{"compound": "FeCo2Ga", "space_group": "Fm-3m", "system": "+1.6% biaxial strain in the (001) plane, other dimensions held", "method": "PET-OMat-S (machine-learned potential)", "E_strain [meV atom⁻¹]": 7.475, "mean in-plane normal stress in the tension-positive convention [GPa]": 6.137}
{"compound": "SrMgO₄ (strontium magnesium oxide)", "space_group": "C2", "system": "+1% biaxial strain in the (100) plane", "method": "MACE-MPA-0 (machine-learned potential)", "E_strain [meV atom⁻¹]": 1.277, "mean in-plane normal stress in the tension-positive convention [GPa]": 1.593}
{"compound": "fergusonite LuNbO₄", "space_group": "C2/c", "system": "+2% uniaxial strain along [010], other dimensions held", "method": "MACE-MPA-0+D3(BJ) (machine-learned potential)", "E_strain [meV atom⁻¹]": 3.301, "applied uniaxial stress (σ > 0 for tension) [GPa]": 4.300}
{"compound": "C₅FeO₅", "space_group": "C2/c", "system": "-1% biaxial strain in the (001) plane", "method": "PET-OMat-S+D3(BJ) (machine-learned potential)", "E_strain [meV atom⁻¹]": 0.164, "mean in-plane normal stress in the tension-positive convention [GPa]": -0.150}
{"compound": "L12 Ni₃Sn", "space_group": "Pm3̄m", "system": "+0.5% biaxial strain in the (001) plane", "method": "SevenNet-l3i5 (machine-learned potential)", "E_strain [meV atom⁻¹]": 0.369, "mean in-plane normal stress in the tension-positive convention [GPa]": 0.903}
{"compound": "Ba₂TiSnO₆ (barium titanium tin oxide)", "space_group": "Fm3̄m", "system": "-0.75% biaxial strain in the (001) plane", "method": "DFT-PBEsol", "E_strain [meV atom⁻¹]": 1.754, "mean in-plane normal stress in the tension-positive convention [GPa]": -2.572}
{"compound": "C6H2F4O2", "space_group": "P21/c", "system": "+3% biaxial strain in the (010) plane, other dimensions held", "method": "PET-MAD-S 1.6+D3(BJ) (machine-learned potential)", "E_strain [meV atom⁻¹]": 2.346, "mean in-plane normal stress in the tension-positive convention [GPa]": 1.046}
{"compound": "In₅AlP₅Sb", "space_group": "Pmm2", "system": "+2% uniaxial strain along [100], other dimensions held", "method": "MACE-MPA-0 (machine-learned potential)", "E_strain [meV atom⁻¹]": 3.512, "applied uniaxial stress (σ > 0 for tension) [GPa]": 2.064}
{"compound": "rhombohedral S", "space_group": "R3̄", "system": "+2.25% biaxial strain in the (0001) plane, other dimensions held", "method": "PET-OMAD-S+D3(BJ) (machine-learned potential)", "E_strain [meV atom⁻¹]": 3.710, "mean in-plane normal stress in the tension-positive convention [GPa]": 1.231}
{"compound": "As₂O₃", "space_group": "R3m", "system": "-3% uniaxial strain along [1-100]", "method": "PET-OMat-S+D3(BJ) (machine-learned potential)", "remark": "doubtful: it relaxed to a cell whose proportions differ from the given one's by over 8%", "E_strain [meV atom⁻¹]": 5.558, "applied uniaxial stress (σ > 0 for tension) [GPa]": -3.249}
{"compound": "CuHg₂InS₄ (copper mercury indium sulfide)", "space_group": "Cm", "system": "-3.6% biaxial strain in the (100) plane, other dimensions held", "method": "DFT-PBEsol", "E_strain [meV atom⁻¹]": 28.23, "mean in-plane normal stress in the tension-positive convention [GPa]": -5.620}
{"compound": "intermetallic V₃Mo₄", "space_group": "I4/mmm", "system": "+1.5% biaxial strain in the (110) plane", "method": "PET-OMAD-S (machine-learned potential)", "E_strain [meV atom⁻¹]": 5.201, "mean in-plane normal stress in the tension-positive convention [GPa]": 3.820}
{"compound": "Hg6ZnCd5Se4Te8", "space_group": "Fmm2", "system": "+1.2% shear strain between [100] and [010]", "method": "DFT-PBEsol", "E_strain [meV atom⁻¹]": 0.108, "τ [GPa]": 0.098}
{"compound": "Cd₅OTe₄", "space_group": "I4̄m2", "system": "-3.6% uniaxial strain along [001]", "method": "SevenNet-0+D3(BJ) (machine-learned potential)", "remark": "doubtful: it relaxed to a cell whose proportions differ from the given one's by over 8%", "E_strain [meV atom⁻¹]": 1.868, "applied uniaxial stress (σ > 0 for tension) [GPa]": -0.492}
{"compound": "ordered Cd₀.₂Hg₀.₈Se₀.₆S₀.₂Te₀.₂", "space_group": "C222₁", "system": "+1% biaxial strain in the (010) plane", "method": "DFT-PBEsol", "E_strain [meV atom⁻¹]": 0.742, "mean in-plane normal stress in the tension-positive convention [GPa]": 0.405}
{"compound": "Ni3Sn-type Ni₃In", "system": "+1.5% biaxial strain in the (0001) plane", "method": "CHGNet 0.3.0 (machine-learned potential)", "E_strain [meV atom⁻¹]": 3.413, "mean in-plane normal stress in the tension-positive convention [GPa]": 2.499}
{"compound": "In₃Ga₄P₆As", "space_group": "Cm", "system": "-2.25% biaxial strain in the (100) plane", "method": "PET-MAD-S 1.6 (machine-learned potential)", "E_strain [meV atom⁻¹]": 10.29, "mean in-plane normal stress in the tension-positive convention [GPa]": -3.301}
{"compound": "ordered Ga₀.₅Al₀.₅Te₀.₃₇₅Se₀.₁₂₅S₀.₅", "space_group": "P3m1", "system": "-1.5% uniaxial strain along [11-20]", "method": "r²SCAN+D3(BJ)", "E_strain [meV atom⁻¹]": 1.674, "applied uniaxial stress (σ > 0 for tension) [GPa]": -1.387}
{"compound": "Ge₆S₃Se₂Te", "space_group": "Cm", "system": "+2.4% biaxial strain in the (001) plane, other dimensions held", "method": "PET-OMAD-S (machine-learned potential)", "E_strain [meV atom⁻¹]": 8.944, "mean in-plane normal stress in the tension-positive convention [GPa]": 2.588}
{"compound": "intermetallic Rh₃Zn", "space_group": "Imm2", "system": "-1.5% biaxial strain in the (100) plane", "method": "PET-MAD-S 1.6 (machine-learned potential)", "E_strain [meV atom⁻¹]": 7.565, "mean in-plane normal stress in the tension-positive convention [GPa]": -6.056}
{"compound": "intermetallic InGa₂", "space_group": "I4/mmm", "system": "+1% biaxial strain in the (001) plane", "method": "PET-OMat-S (machine-learned potential)", "E_strain [meV atom⁻¹]": 0.609, "mean in-plane normal stress in the tension-positive convention [GPa]": 0.441}
{"compound": "cubic spinel Ge₃N₄", "system": "-0.8% biaxial strain in the (110) plane", "method": "PET-OMAD-S (machine-learned potential)", "E_strain [meV atom⁻¹]": 2.065, "mean in-plane normal stress in the tension-positive convention [GPa]": -4.240}
{"compound": "intermetallic AgCu", "space_group": "P4/mmm", "system": "-2.25% uniaxial strain along [110]", "method": "EAM (force field)", "E_strain [meV atom⁻¹]": 1.355, "applied uniaxial stress (σ > 0 for tension) [GPa]": -1.250}
{"compound": "intermetallic Hf₃FeRh₂", "space_group": "P4/mmm", "system": "+1.2% biaxial strain in the (001) plane", "method": "MACE-MPA-0 (machine-learned potential)", "E_strain [meV atom⁻¹]": 2.131, "mean in-plane normal stress in the tension-positive convention [GPa]": 1.725}